First-principles data

r²SCAN+U gives Nb₇V₂O₁₀ (space group P4/mmm, no. 123) a magnetic moment of 0.00 μB/atom.

r²SCAN gives Sc₂NSe (space group P6₃/mmc, no. 194) a magnetic moment of 0.00 μB/atom.

HSE06 gives pre-perovskite lead(II) titanate (space group I4/m, no. 87) a magnetic moment of 0.00 μB/atom.

HSE06 predicts that Ca₂Ga₂O₅ (space group Ima2, no. 46) has a magnetic moment of 0.00 μB/atom.

r²SCAN+rVV10 predicts that BiSbAs₂ (space group Pmc2₁, no. 26) has a magnetic moment of 0.00 μB/atom.

r²SCAN+U predicts that TlCuO (space group C2/m, no. 12) has a magnetic moment of 0.00 μB/atom.

r²SCAN predicts that Ba₂SrOs₃Ir₃B₆ (space group I4̄m2, no. 119) has a magnetic moment of 0.00 μB/atom.

r²SCAN predicts that Nb₂V₃Ge (space group P6₃/mmc, no. 194) has a magnetic moment of 0.00 μB/atom.

r²SCAN gives Ra₂AuP (space group Fm3̄m, no. 225) a magnetic moment of 0.00 μB/atom.

r²SCAN predicts that Fe₅Ga (space group Cmmm, no. 65) has a magnetic moment of 2.19 μB/atom.

r²SCAN+rVV10 gives BeNbTe (space group Cmcm, no. 63) a magnetic moment of 0.00 μB/atom.

r²SCAN gives RbLi₂I₂Br (space group Imm2, no. 44) a magnetic moment of 0.00 μB/atom.

r²SCAN gives Cu₃Mg₂SbO₆ (space group R3̄c, no. 167) a magnetic moment of 0.00 μB/atom.

r²SCAN+rVV10 predicts that ZrTiO₄ (zirconium titanate) (space group I4₁/a, no. 88) has a magnetic moment of 0.00 μB/atom.

r²SCAN gives K₁₂MoO₆ (space group R3̄, no. 148) a magnetic moment of 0.00 μB/atom.

r²SCAN+U predicts that Na₃CaFe₂(PO₄)₃ (space group P1̄, no. 2) (remark: the magnetic order is undecided) has a magnetic moment of 0.00 μB/atom.

r²SCAN predicts that ScZr₄Os₅ (space group R3̄m, no. 166) has a magnetic moment of 0.00 μB/atom.

r²SCAN+U predicts that CoRh₂O₄ (cobalt rhodium oxide) (space group Pnma, no. 62) has a magnetic moment of 0.00 μB/atom.

r²SCAN predicts that CdAl3As3Se (space group R3m) has a magnetic moment of 0.00 μB/atom.

HSE06+D3 gives GeAsTe (space group Pnna, no. 52) a magnetic moment of 0.00 μB/atom.

r²SCAN+rVV10 predicts that KNbS₂ (space group R3m, no. 160) has a magnetic moment of 0.00 μB/atom.

PBEsol predicts that PbTa₂O₆ (lead metatantalate) (space group Pnma, no. 62) has a magnetic moment of 0.00 μB/atom.

r²SCAN gives Sr4Ga10Ge13 (space group I-43m) a magnetic moment of 0.00 μB/atom.

r²SCAN predicts that KHg₂F₅ (space group P2₁/c, no. 14) has a magnetic moment of 0.00 μB/atom.